DFT-r2SCAN run on an O vacancy with added 2 F near the interface of monoclinic HfO2(001) on amorphous SiO2, 0.6 Å into the amorphous SiO2 from interface 1 (remark: one site in one model; a metastable level in HSE06; involves a charge at which the stack's own anions bond to each other; the same calculation in HSE06 missed its lab check) finished: thermodynamic transition level ε(+2/+1) referenced to the valence band maximum of monoclinic HfO2 = 0.20 eV